Simulation summary

According to DD-PBE0, Sb substituting for Si in SiN2 (Pa-3) (1 in 8) has a calculated widest DOS gap near the Fermi level EF of 3.071 eV, a calculated energy gap between occupied and unoccupied states of 1.070 eV, a net spin magnetisation per cell of 1 μ_B and a highest spin magnetic moment among all atomic sites of 0.294 μ_B.